Simulation summary

We ran ωB97M-V//r2SCAN+rVV10 on the reaction O-H* + HfCl4 → O-HfCl3* + HCl at a full inhibitor layer of HCOOH (bound by HCOOH + OH* → CHO2* + H2O; 6.7 per nm²), less one molecule per cell, on OH-terminated amorphous HfO2 (6.7 OH nm⁻²) (simulation cell cross-section 1.19 nm²) (remark: not checked against measurements; from a constrained structure, not a true saddle; one patch of a glass that a learned potential made) and found that its apparent activation energy relative to the separated reactants is 0.81 eV, its ΔE‡ (from the adsorbed state) is 2.19 eV and its ΔETS, inhibited minus uninhibited surface, each at its best site is 2.42 eV. When the reaction O-H* + Ru(tmm)(CO)3 → O-Ru(CO)3(tmm·H)* (Ru(tmm)(CO)3 = tricarbonyl(trimethylenemethane)ruthenium) at a full inhibitor layer of benzoic acid (bound by PhCOOH + OH* → C7H5O2* + H2O; 0.7 per nm²) on methylated amorphous SiO2 with 2.8 Si-CH3/nm² and 1.4 OH/nm² (model of SiOCH) (simulation cell cross-section 1.45 nm²) is calculated with ωB97M-V//r2SCAN+rVV10 (remark: not checked against measurements; one patch of a glass that a learned potential made; the slab may have a lower form), the apparent activation energy relative to the separated reactants is 1.41 eV, the ΔE‡ (from the adsorbed state) is 2.07 eV, the ΔETS, inhibited minus uninhibited surface, each at its best site is 0.78 eV and the reaction energy with the products still adsorbed, referenced to the separated reactants is 0.26 eV. We ran PBEsol on Y on Si's site in diamond cubic Si (Fd-3m) (charge -1, Y relaxed off the site) (remark: from a small supercell, whose images affect the defect strongly; rough, as it relaxed to another structure than r2SCAN's; that move may be an artifact of one k-point; rough, as its distortion may be an artifact of one k-point) and found that its closest Y···Si contact distance among Si atoms adjacent to Y or to its site before relaxation is 2.73 Å, its Y–Si bond-stretching force constant (closest Si atom among the neighbours of Y and of its original site) is 6.0 eV/Å², its d(Y–Si) for the 2nd closest Si neighboring Y or its starting site is 2.77 Å, its Y–Si stretching force constant for the 2nd nearest Si atom among the neighbors of Y and of its initial site is 5.8 eV/Å², its 3rd shortest Y–Si distance, counting neighbors of Y and of its unrelaxed position is 2.85 Å and its stretching constant k(Y–Si) for the 3rd nearest Si among atoms neighboring Y or its starting site is 4.1 eV/Å². When substitutional Mo at a top-layer Si site of the Si-terminated Mo3Si(110) surface is calculated with r2SCAN+rVV10 on rescaled rev-vdW-DF2 geometries (remark: the same calculation in rev-vdW-DF2 missed its lab check on pure metals), the Mo-for-Si substitution energy vs. solid molybdenum and silicon is 2.93 eV and the energy of the impurity at this site relative to the same kind of site 3.2 Å deep (negative means more stable here) is 0.60 eV. We ran rev-vdW-DF2//r2SCAN+rVV10 on the reaction Hf(NMe2)4 → C8H23HfN4* + H* (by C-H scission; Hf(NMe2)4 = tetrakis(dimethylamido)hafnium) at a full inhibitor layer of iodoethane (bound by EtI → C2H4* + I* + ½ H2; 2.5 per nm²), less one molecule per cell, on Ru(0001) (clean surface) (simulation cell cross-section 1.57 nm²) (remark: not checked against measurements; no path to this product was searched; the inhibitors move aside, over an unknown barrier) and found that its reaction energy with the products still adsorbed, referenced to the separated reactants is -0.98 eV. When the loss of one H atom from adsorbed 2,4-pentanedionate to give CH3C(O)CHC(CH2)O(a) and H(a) on Cu(111) (acac: acetylacetonate) is calculated with optB88-vdW//rev-vdW-DF2 (remark: the same calculation in rev-vdW-DF2 missed its lab check), the intrinsic activation energy of the surface step, from the adsorbed reactant is 1.29 eV. We ran PBE0-D3(BJ)//ωB97X-D3(BJ) on the reactant complex of the gas-phase abstraction Ga(C2H5)3 + OH → Ga(C2H4)(C2H5)2 + H2O (doublet) (remark: not checked against measurements) and found that its relative enthalpy at 298 K (vs. separated reactants) is -190.6 kJ mol⁻¹. We ran r2SCAN on N incorporated on the O sublattice (N_O) in rhombohedral IGZO (R3m) (3a site, CN = 3 (Ga), d_avg = 1.91 Å) and found that its Bader charge on N for defect charge state q = +1 is -1.24 e, its Bader charge on N for defect charge state q = 0 is -1.26 e and its Bader charge on N for defect charge state q = -1 is -1.68 e. When the gas-phase DEA reaction LuOF + e⁻ → LuO⁻ + F is calculated with B2GP-PLYP-D3(BJ)//ωB97X-D3(BJ) (remark: not checked against measurements), the thermodynamic energy threshold E_thr at 0 K is 4.11 eV. We ran rev-vdW-DF2 on atomic F adlayer on Mo(321) (cell cross-section 1.11 nm^2) and found that its average formation energy per adsorbate at a coverage of 0.9 nm⁻², relative to gas-phase F2 is -4.63 eV, its average formation energy per adsorbate at a coverage of 3.6 nm⁻², relative to gas-phase F2 is -4.63 eV, its average formation energy per adsorbate at a coverage of 5.4 nm⁻², relative to gas-phase F2 is -4.59 eV, its average formation energy per adsorbate at a coverage of 7.2 nm⁻², relative to gas-phase F2 is -4.43 eV, its average formation energy per adsorbate at a coverage of 10.8 nm⁻², relative to gas-phase F2 is -4.24 eV and its average formation energy per adsorbate at a coverage of 16.2 nm⁻², relative to gas-phase F2 is -3.92 eV. When the gas-phase reaction RuF3 + NH3 → RuF2(NH2) + HF is calculated with ωB97M-V//PBE0-D3(BJ) (remark: not checked against measurements; unsure, as CCSD(T) disagrees; a ground state's spin is unsure), the reaction enthalpy change, ΔH_rxn (298 K) is -14.8 kJ mol⁻¹, the ΔGr at 298 K and 1 bar is -8 kJ mol⁻¹, the ΔGr at 500 K and 1 bar is -4 kJ mol⁻¹ and the ΔGr at 700 K and 1 bar is -1 kJ mol⁻¹. When the gas-phase reaction InH2(NiPr2) → InH2(NHiPr) + propene is calculated with transition-state theory on ωB97M-V//PBE0-D3(BJ) (remark: not checked against measurements), the log10 of the high-pressure-limit rate constant in s⁻¹ at 200 °C is -15.8, the log10 of the high-pressure-limit rate constant in s⁻¹ at 300 °C is -10.6 and the log10 of the high-pressure-limit rate constant in s⁻¹ at 400 °C is -7.0. We ran a collision-limit estimate on r2SCAN-D4//PBE0-D3(BJ) on the gas-phase reaction Te(tBu)Cl → TeCl + tBu (remark: not checked against measurements; spin-orbit coupling is treated only roughly) and found that its log10 of the upper limit to the high-pressure-limit rate constant (s⁻¹) at 200 °C is -0.5, its log10 of the upper limit to the high-pressure-limit rate constant (s⁻¹) at 300 °C is 2.9 and its log10 of the upper limit to the high-pressure-limit rate constant (s⁻¹) at 400 °C is 5.2. When O at an interstitial site in amorphous In-Ga oxide (In:Ga = 1:1 at. ratio) (peroxide site, bond lengths at q = 0: O(1)–Ga 1.90 Å, O(1)–In 2.43 Å, O(2)–In 2.12 and 2.14 Å) is calculated with HISS (remark: a learned potential made the glass; not checked against measurements, and a related check on crystals missed; one site in one model), the transition level ε(0/−2) measured down from the CBM is 1.07 eV and the transition level ε(0/−2) measured from the VBM is 2.44 eV. We ran HSE06 on Ti on C's site in C (Fd-3m) (in its lowest form at each charge) and found that its defect relaxation volume for q = 0 is 11.1 Å3, its strain derivative of the formation energy in charge state 0 under tensile biaxial strain in the (001) plane is -573 meV/%, its strain sensitivity of the defect formation energy under [110] uniaxial tensile stress, signed minimum over orientations (q = 0) is -389 meV/% and its strain derivative of the defect formation energy for uniaxial stress along [110] (tensile strain positive), charge state 0, maximum over defect orientations is -178 meV/%. We ran HSE06 on r2SCAN geometries on a Ga atom (bonded to 4 O; 3.11 Å from the defect) at an O vacancy holding one H (charge +1; as H on metal; the missing O was bonded to 2 Ga and 1 Zn; nearest metals Ga at 1.8 Å, Zn at 2.2 Å, Ga at 2.8 Å, Ga at 3.1 Å and Ga at 3.3 Å) in amorphous gallium zinc oxide with an atomic Ga:Zn ratio of 2:1 (remark: such values missed their lab check; a learned potential made the glass) and found that its ⁷¹Ga quadrupole coupling constant (C_Q) is -8.1 MHz.